Computed values

crystal & symmetry & functional & width of the spectral range with hyperbolic behavior [eV] & chroma & L* & a* (CIE 1976 L*a*b*) & b* (yellowness/blueness) & minimum plasma frequency over polarization directions [eV] \\
\hline
HfW3N4 & Pm-3m & r2SCAN & 0.00 & 15 & 90 & 5 & 15 & 7.54 \\
Pd5Al2 & Ibam & r2SCAN & 0.00 & 2 & 79 & 0.00 & 2 & 4.35 \\
Fe3CoB4 & Pm & r2SCAN & 0.00 & 4 & 78 & -2 & 4 & 1.25 \\
SrLaZn10 & Pmmm & r2SCAN & 0.00 & 3 & 83.8 & -3 & -1 & 3.94 \\
Fe5Co2 & R-3m & r2SCAN & 0.00 & 2 & 78 & 1 & 1 & 6.11 \\
PrPdSb & P6_3/mmc & r2SCAN & 0.10 & 10 & 72.7 & 5 & 8 & 1.19 \\
HfSiS & P4/nmm & r2SCAN & 0.37 & 2 & 71.3 & 0.00 & 2 & 1.23 \\
NiRhGe & Pnma & r2SCAN+rVV10 & 0.00 & 4 & 75 & 4 & 1 & 2.37 \\